According to HSE, interstitial H near the interface of HfO2/SiO2 on Si(001) (model 2) (0.6 Å into the Si from interface 4, the lower (001) face of Si against SiO2, bonded to 1 O at charge +1, bonded to 1 Hf + 1 Si at charge -1, Fermi level at the VBM of Si, against H2 molecules) (remark: one site in one model; its depth differs with its charge; not checked against measurements) has a ΔHf (q = +1) of -0.29 eV and a ΔHf (q = -1) of 1.75 eV. At the r²SCAN level, an O atom (bonded to 3 Ga and 1 Zn; 3.13 Å from the defect) at an O vacancy (charge 0; the missing O was bonded to 1 In, 2 Ga and 1 Zn; nearest metals Ga at 1.5 Å, Zn at 1.7 Å, Ga at 2.3 Å, In at 2.3 Å and Ga at 3.5 Å) in a-InGaZnO (In:Ga:Zn = 1:4:1) (remark: such values missed their lab check; a learned potential made the glass; the sign means little, as η is near 1) shows a ¹⁷O quadrupole coupling C_Q (eQV_zz/h) of 3.12 MHz and a η (EFG) of 0.97. At the r²SCAN+rVV10 with HSE06 band edges + a polaron self-interaction correction level, phosphorus on the cadmium site in zinc-blende cadmium(II) telluride [F-43m, cubic] shows a zero-phonon line (ZPL) for hole capture at q = 0 of 1.02 eV, a relaxation energy for hole capture in charge state 0 of 0.66 eV, a mean energy of the phonons coupled to hole capture by a centre of charge 0 of 15 meV, a lower-bound Huang-Rhys factor for capture of a hole by the defect with charge 0 of 43.8 and a classical nonradiative hole-trapping barrier (defect charge 0 before capture) of 0.05 eV. According to r²SCAN on HSE06 geometries, iridium on the titanium site in rutile (titanium(IV) oxide) (charge +2, spin 3/2, about D2h symmetry, nucleus: Ir with 6 O at 1.89 to 1.94 Å, part of the defect and with the most spin) (remark: transition-metal guests' couplings missed their lab check; the orbital term is left out, and may be large; the isotropic part lacks core polarization; in a test radical the isotropic part was over 25% off the all-electron value) has an anisotropic ¹⁹³Ir hyperfine constant b (A∥ = a + 2b) of -0.81 MHz. According to harmonic transition-state theory on RPBE//rev-vdW-DF2, SiH4* → SiH3* + H* on NiSi2(111), Si-terminated, 5.2 CH2CHCH2 nm⁻² precoverage (surface cell area 1.15 nm²) (remark: the surface itself rearranges; the layer has a lower arrangement that the search missed; the search may have missed a lower arrangement of the layer; the reactant is unbound in this method, so this means little) has a log₁₀ of the forward rate constant kf (s⁻¹) at 200 °C of -9.6, a log₁₀ of the forward rate constant kf (s⁻¹) at 300 °C of -6.2 and a log₁₀ of the forward rate constant kf (s⁻¹) at 400 °C of -3.7. According to r²SCAN ΔSCF on HSE06 geometries, a Si atom (bonded to 4 O at 1.60 to 1.63 Å; 4.6 Å into the amorphous SiO2 from the interface) in a stack of SiO2 on diamond(111) (remark: atoms' shifts narrowly missed their lab check; one small model of the interface; the frozen core made Si's shifts 12% too large in test molecules) has a Si 2p binding energy shift relative to the average inside the amorphous SiO2 of 0.15 eV. At the r²SCAN on HSE06 geometries level, the lithium-sulfur pair (Li_{Ga}–S_{O}) in beta-gallium sesquioxide (charge +1, spin 1/2, on the Ga site with 4 O at a mean 1.84 Å and the O site with 3 Ga at a mean 1.91 Å, about C1 symmetry, nucleus: O with 1 Li at 1.79 Å and 2 Ga at 1.79 to 1.84 Å, 2.78 Å from the atom with the most spin) (remark: this charge is never the stable one; in a test radical the isotropic part was over 25% off the all-electron value) shows an isotropic ¹⁷O HFCC of -11.5 MHz and an anisotropic part b of the ¹⁷O hyperfine interaction (A∥ = a_iso + 2b) of -7.40 MHz. At the PBEsol ΔSCF on r²SCAN+rVV10 geometries level, a surface Ni atom (bonded to 9 Ni, and to S of the adsorbate; 0.1 Å above the adsorbate-free surface's top heavy atom; one of 2 alike) beside reacted EtSH (split into C2H5S (on Ni) and H (on Ni)) on clean Ni(111) surface (at a coverage of 1.20/nm²) (remark: its lab check passed, but had no case like this; its calibration, in a metal, may not carry over; other products may be lower; about the mean of a spin-split line) shows a Ni 2p3/2 core-level binding energy relative to EF (calibrated against one experimental peak) of 852.05 eV. According to r²SCAN, Hf on Ge's site at the 90° Shockley partial in Ge [Fd-3m] (Burgers vector 1/6⟨112⟩, line along ⟨110⟩, glide plane (111), core structure: glide set, with the double-period reconstruction, one defect per 16.1 Å of line) has a nearest-neighbour distance of Hf in the bulk, charge state 0 of 2.61 Å, a q_Löwdin(Hf), bulk, defect charge 0 of 0.92 e and a relaxation volume in the bulk, charge state 0 of 14.4 Å³. At the ωB97X-D3(BJ) level, the reaction of Ti(CH3O)3Cl with CH3OH to form Ti(CH3O)4 and HCl in the gas phase shows an entropy change from separated reactants to the transition state on the singlet potential energy surface at 298 K and 1 bar of -161.3 J/(mol K) and a zero-point energy correction to the activation enthalpy from separated reactants (singlet pathway) of -8.6 kJ/mol. According to ωB97X-D3(BJ), gaseous YH(OiPr)2 (name: hydridodiisopropoxoyttrium) has an Y–H distance (center to ligand) of 2.042 Å, an Y–O distance (center to ligand) of 2.018 Å, a H–Y–O valence angle of 120 ° and an O-Y-O bond angle of 121 °. According to ωB97X-D3(BJ), gaseous SbMe2Ph⁺ (doublet, cation of: dimethyl(phenyl)antimony) has a zero point energy (ZPE) of 4.484 eV.